Computed values

formula & case & functional & remark & reaction energy (each species adsorbed separately) [eV] \\
\hline
splitting of surface-bound AlH(Me-amd) into AlH and Me-amd adsorbates on the (0001) face of ruthenium & Me-amd: N,N'-dimethylacetamidinate & rev-vdW-DF2 & this method puts whole depositions too far uphill & 0.28 \\